Calculated properties

tetragonal SrZnAsF (P4/nmm, tetragonal), point defect Co_Zn, under the most favorable growth conditions for the defect
functional: r²SCAN with HSE06 band edges
formation energy with Fermi level in mid gap: 0.38 eV

monoclinic Ag2CdSnS4 (Pc, monoclinic), point defect Cr_Sn, under the most favorable growth conditions for the defect
functional: r²SCAN+rVV10 with HSE06 band edges
formation energy with Fermi level in mid gap: 1.22 eV

BeZnSn2As4 (I-4), Zn vacancy, in the growth that favours it most
functional: r²SCAN with HSE06 band edges
remark: further charges may be stable
formation energy with Fermi level in mid gap: 1.36 eV

Pr4Ga2O9 (P21/c), Er on Pr's site, site 4e at 0.47 0.59 0.19, in the growth that favours it most
functional: r²SCAN with HSE06 band edges
formation energy with Fermi level in mid gap: 0.36 eV

tetragonal La2Cu2O2TeS (P4mm, tetragonal), point defect V_S, under the most favorable growth conditions for the defect
functional: r²SCAN with HSE06 band edges
remark: further charges may be stable
formation energy with Fermi level in mid gap: 1.81 eV

cubic sodium thioarsenite (Na3AsS3) (P2_13, cubic), point defect Se_As, under the most favorable growth conditions for the defect
functional: r²SCAN with HSE06 band edges
remark: further charges may be stable
formation energy with Fermi level in mid gap: 0.76 eV

orthorhombic ruthenium ditelluride, point defect Sb_Te, under the most favorable growth conditions for the defect
functional: r²SCAN with HSE06 band edges
remark: further charges may be stable
formation energy with Fermi level in mid gap: 0.05 eV

cotunnite-type CaH2 (Pnma), Mg on Ca's site, in the growth that favours it most
functional: r²SCAN with HSE06 band edges
formation energy with Fermi level in mid gap: 0.99 eV

orthorhombic MgCuP (Pnma, orthorhombic), point defect Si_P, under the most favorable growth conditions for the defect
functional: r²SCAN with HSE06 band edges
formation energy with Fermi level in mid gap: 1.28 eV

double perovskite Cs2NaErCl6, point defect Na_Cs, under the most favorable growth conditions for the defect
functional: r²SCAN+rVV10 with HSE06 band edges
formation energy with Fermi level in mid gap: 0.62 eV

orthorhombic MgHg2S3 (Cmc2_1, orthorhombic), point defect Fe_Mg, under the most favorable growth conditions for the defect
functional: r²SCAN+rVV10 with HSE06 band edges
remark: further charges may be stable
formation energy with Fermi level in mid gap: -0.15 eV

monoclinic Rb2Na3ReO6 (C2/m, monoclinic), point defect Na_i, under the most favorable growth conditions for the defect
functional: r²SCAN with HSE06 band edges
remark: further charges may be stable
formation energy with Fermi level in mid gap: -0.48 eV

pyrite-type CdS2 (Pa-3, cubic), point defect O_S, under the most favorable growth conditions for the defect
functional: r²SCAN with HSE06 band edges
remark: further charges may be stable
formation energy with Fermi level in mid gap: 1.50 eV

YAg2GaS4 (P1), Ag vacancy, site 1a at 0.22 0.94 0.44, in the growth that favours it most
functional: r²SCAN with HSE06 band edges
remark: further charges may be stable
formation energy with Fermi level in mid gap: 0.12 eV

triclinic MgMoO4·H2O (P-1, triclinic), point defect F_O, Wyckoff position 2i (0.14, 0.63, 0.83), at the chemical potential limit that most favours the defect
functional: r²SCAN with HSE06 band edges
formation energy with Fermi level in mid gap: 0.81 eV

ZnGeAsP (Cc), Li on Zn's site, in the growth that favours it most
functional: r²SCAN with HSE06 band edges
formation energy with Fermi level in mid gap: 0.24 eV

α-arsenic selenide, point defect N_Se, Wyckoff position 4e (0.13, 0.62, 0.6), at the chemical potential limit most favorable to the defect
functional: r²SCAN+rVV10 with HSE06 band edges
remark: further charges may be stable
formation energy with Fermi level in mid gap: 2.29 eV

CuPt-ordered InGaP2, point defect H_i, under the most favorable growth conditions for the defect
functional: r²SCAN with HSE06 band edges
formation energy with Fermi level in mid gap: 1.64 eV

half-Heusler HoPdBi, point defect C_Bi, under the most favorable growth conditions for the defect
functional: r²SCAN with HSE06 band edges
formation energy with Fermi level in mid gap: 4.36 eV

anatase (titania), point defect Ta_Ti, under the most favorable growth conditions for the defect
functional: r²SCAN with HSE06 band edges
formation energy with Fermi level in mid gap: -1.60 eV

cubic Y3Cu3Sb4 (I-43d, cubic), substitutional vanadium on the Cu site, under the most favorable growth conditions for the defect
functional: r²SCAN with HSE06 band edges
formation energy with Fermi level in mid gap: 2.26 eV

monoclinic Al4TiO8 (C2/m, monoclinic), point defect F_O, Wyckoff position 4i (0.17, 0, 0.23), at the chemical potential limit that most favours the defect
functional: r²SCAN with HSE06 band edges
remark: further charges may be stable; Its formation energy is below zero at every Fermi level, so either the crystal takes up this defect in bulk, or a competing phase that would limit it isn't listed
formation energy with Fermi level in mid gap: -1.61 eV

monoclinic As2Se2S (C2/m, monoclinic), point defect Ge_As, Wyckoff position 4i (0.11, 0, 0.42), at the chemical potential limit that most favours the defect
functional: r²SCAN+rVV10 with HSE06 band edges
formation energy with Fermi level in mid gap: 0.37 eV

orthorhombic Mg2ZnSe2S (Cmc2_1, orthorhombic), point defect Er_Zn, under the most favorable growth conditions for the defect
functional: r²SCAN with HSE06 band edges
remark: further charges may be stable
formation energy with Fermi level in mid gap: 0.68 eV